## amorphous Si3N4 with 4.3 NH2 and 4.3 NH per nm², reaction N-H* + Ru(EtCp)(dmpd) → N-Ru(dmpd)* + EtCpH (Ru(EtCp)(dmpd) = (2,4-dimethylpentadienyl)(ethylcyclopentadienyl)ruthenium) at a full inhibitor layer of acetylacetone (enol) (bound by Hacac + NH2* → C5H7O2* + NH3; 3.4 per nm²), less one molecule per cell,, 1.16 nm² cell, gas at 10 Pa
transition-state theory on r2SCAN+rVV10 results
remark: not checked against measurements; a spectator ligand has slipped on or left its metal; crowded by its periodic images; its edge-sharing tetrahedra may be unusually reactive; one patch of a glass that a learned potential made; the slab has a lower form; with estimated vibrations
log10 of the pre-exponential factor for the reaction from the adsorbed state in s⁻¹ at 250 °C: 12.4
decadic logarithm of the rate coefficient in s⁻¹ for reaction out of the adsorbed state at 250 °C: -20.6

## hydroxylated monoclinic ZrO2(-111), with 4.5 bridging OH per nm², reaction [C2H3O2]* + Zr(NMe2)4 → NMe2* + [C2H3O2]Zr(NMe2)3* (Zr(NMe2)4 = tetrakis(dimethylamido)zirconium) at a full inhibitor layer of acetic acid (bound by AcOH + OH* → C2H3O2* + H2O; 4.5 per nm²), less one molecule per cell,, 1.33 nm² cell, gas at 10 Pa
transition-state theory on r2SCAN+rVV10 results
remark: not checked against measurements; from a constrained structure, not a true saddle; the constraint may raise the top; with estimated vibrations
log10 of the pre-exponential factor for the reaction from the adsorbed state in s⁻¹ at 250 °C: 13.1
decadic logarithm of the rate coefficient in s⁻¹ for reaction out of the adsorbed state at 250 °C: 1.3